First-principles data

DFT (PBE) run on zinc-blende SnGe, +0.75% shear strain between [110] and [001] finished: DOS near EF (about ±0.2 eV) = 0.055 states/eV per atom, E(ε) − E(0) = 0.154 meV per atom, stress in shear = 0.233 GPa